monoclinic Rb2Fe2I7 [Cm, #8] by r²SCAN+U+rVV10 → nearest neighbours (Fe–I) 2.56 Å, nearest neighbours (Rb–I) 3.70 Å
monoclinic KTlHgCl4 [P2_1/m, #11] by r²SCAN+rVV10 → nearest neighbours (Hg–Cl) 2.46 Å, nearest neighbours (Tl–Cl) 3.13 Å, nearest neighbours (K–Cl) 3.16 Å
PtAuGa [Imm2] by r2SCAN → nearest neighbours (Pt–Ga) 2.47 Å, nearest neighbours (Au–Ga) 2.52 Å
Fr2RbCuF6 [Fm-3m] by r2SCAN → nearest neighbours (Cu–F) 1.90 Å, nearest neighbours (Rb–F) 2.70 Å, nearest neighbours (Fr–F) 3.28 Å
tetragonal Hf2Ga3 [P4/m, #83] by r2SCAN → nearest neighbours (Ga–Ga) 2.71 Å, nearest neighbours (Hf–Ga) 2.72 Å
orthorhombic SrLaGaGe [Amm2, #38] by r2SCAN → nearest neighbours (Ga–Ge) 2.65 Å, nearest neighbours (La–Ge) 3.23 Å, nearest neighbours (Sr–Ga) 3.26 Å
tetragonal Au3InSn2 [I4/mmm, #139] by r2SCAN → nearest neighbours (Au–Sn) 2.80 Å, nearest neighbours (Au–In) 2.84 Å
Ba3CaAm2O9 [P-3m1] by r2SCAN → nearest neighbours (Am–O) 2.07 Å, nearest neighbours (Ca–O) 2.27 Å, nearest neighbours (Ba–O) 2.98 Å
monoclinic Pb2CdNpO6 [P2_1/c, #14] by r²SCAN+U → nearest neighbours (Np–O) 1.98 Å, nearest neighbours (Cd–O) 2.28 Å, nearest neighbours (Pb–O) 2.40 Å
Ca12Zn6Al [Im-3] by r2SCAN → nearest neighbours (Zn–Zn) 2.53 Å, nearest neighbours (Ca–Zn) 3.00 Å, nearest neighbours (Ca–Al) 3.58 Å
orthorhombic CsH2Te [Cmcm, #63] by r²SCAN+rVV10 → nearest neighbours (H–H) 0.75 Å, nearest neighbours (Te–Te) 3.08 Å, nearest neighbours (Cs–H) 3.09 Å
orthorhombic Ti3NbIr2 [Cmmm, #65] by r2SCAN → nearest neighbours (Ti–Ir) 2.68 Å, nearest neighbours (Ti–Nb) 2.71 Å
hexagonal Sr3Zn2Al4 [P-6m2, #187] by r2SCAN → nearest neighbours (Al–Al) 2.66 Å, nearest neighbours (Zn–Al) 2.66 Å, nearest neighbours (Zn–Zn) 2.66 Å, nearest neighbours (Sr–Al) 3.36 Å, nearest neighbours (Sr–Zn) 3.36 Å
triclinic C6H11NO2 [P-1, #2] by r²SCAN+rVV10 → nearest neighbours (H–N) 1.04 Å, nearest neighbours (C–H) 1.09 Å, nearest neighbours (C–O) 1.26 Å
tetragonal Ti5VZn2 [I4/mmm, #139] by r2SCAN → nearest neighbours (Ti–Ti) 2.74 Å, nearest neighbours (Ti–V) 2.74 Å, nearest neighbours (Zn–Zn) 2.74 Å
Sc2Re3Al [P63/mmc] by r2SCAN → nearest neighbours (Re–Re) 2.55 Å, nearest neighbours (Re–Al) 2.66 Å, nearest neighbours (Sc–Re) 3.06 Å